PBE predicts that a Fe-on-Mo substitution in a sheet of MoSe2 (14.3% Fe-doped) has a work function of 4.63 eV.
r2SCAN+SOC gives a (11-20)-oriented surface of hexagonal ordered CuTe0.5Se0.5 (P-6m2) (t_film = 10.1 Å) a work function of 5.23 eV.
PBEsol gives a (100)-cut slab of TiSi (slab thickness of about 11 Å) a work function of 3.91 eV.
PBEsol gives a (001)-cut slab of Ir (≈10 Å thick, Ir → Co substitution at the outermost Ir sites) a work function of 4.49 eV.
PBEsol gives a (110)-oriented surface of tetragonal ordered Zr0.5Ti0.5N (P4/mmm) (t_film = 4.5 Å) a work function of 2.52 eV.
r2SCAN+D3(BJ)-ATM gives a sheet of TaWS4 (Cm) (1 layer) a work function of 5.98 eV.
PBE predicts that the (100) surface of AuGa (Pnma) (6.2 Å film) has a work function of 4.34 eV.
When In (I4/mmm) is measured, the work function is 4.1 eV. r2SCAN gives the (001) surface of In (I4/mmm) (11.3 Å film) a work function of 4.10 eV.